First-principles data

ZnSiN2 (space group P21/c), -1.5% biaxial strain in the (001) plane, other dimensions held by DFT-LDA (remark: doubtful) → hole mass (harmonic mean over directions) 1.730 m_e
trigonal Al$_3$AsP$_2$ (space group P3m1) by GGA-PBE → hole mass (harmonic mean over directions) 0.309 m_e, shear modulus (Hill average) 44.47 GPa, Young's modulus (Hill average) 111.9 GPa, elastic constant C11 144.7 GPa, elastic constant C12 47.89 GPa